Computed values

At the HISS level, a C–H defect pair (C_Si–H_i) in 4H-SiC (space group P6_3mc) (k configuration on the Si sublattice, M(q = 0) = 1 μ_B, M(q = -1) = 0 μ_B) (remark: this method missed its lab check) shows a (0/1-) level relative to the valence band maximum of 2.99 eV and a (0/1-) level's depth below the conduction band minimum of 0.69 eV.
At the r2SCAN+rVV10 level, a polar o-phase (Pca21) HfO2 (010) film with 6 layers of metal ions and vacuum on both sides (polar c axis, 1 O adsorbed as peroxide per 26 Å² cell on each surface) (remark: not checked against measurements) shows a bulk-referenced out-of-plane strain between cation planes 1 and 2 (labeled from the surface, two-face average) of 9.5 %, a bulk-referenced out-of-plane strain between cation planes 2 and 3 (labeled from the surface, two-face average) of -0.4 % and a bulk-referenced out-of-plane strain between cation planes 3 and 4 (labeled from the surface, two-face average) of 0.2 %.
At the harmonic transition-state theory on rev-vdW-DF2 level, the dissociation of adsorbed CH2CHCCH into adsorbed CH2CHCC and H on Cu(111) (remark: this method missed its lab check on barriers) shows a log10 of the rate constant of the forward reaction in s⁻¹ at 200 °C of 0.1, a log10 of the rate constant of the forward reaction in s⁻¹ at 300 °C of 2.6, a log10 of the rate constant of the forward reaction in s⁻¹ at 400 °C of 4.4, a log10 kb (s⁻¹ per site, unit coverages) at 300 °C of 4.6 and a log10 of the reactive sticking coefficient at 300 °C of -2.9.
According to DFT-r2SCAN, an O atom (bonded to 2 Ga and 2 Zn at 1.92 to 2.24 Å) in amorphous gallium zinc oxide with an atomic Ga:Zn ratio of 1:2 (defect-free quenched configuration #1) (remark: such values missed their lab check; a learned potential made the glass) has a ¹⁷O C_Q of -3.19 MHz and an EFG tensor asymmetry of 0.81.